First-principles data

Calculations on the (001) surface of CaZnSn in Pnma (7.9 Å film) with r²SCAN+SOC yield a work function of 2.52 eV. Calculations on TiNi2CuAl2 (010) in Amm2 (8.5 Å slab) with MVS yield a work function of 4.51 eV.